Computed values

| Formula | Case | Functional | Remark | Free-surface segregation energy from a substitutional site in bulk Rh (negative if bound) (solute left where the cleavage finds it) [eV] |
|---|---|---|---|---|
| V segregant at the Σ11 (113)[1-10] STGB in fcc Rh | 0.84 nm² per solute atom | r2SCAN | not checked against measurements | 0.16 |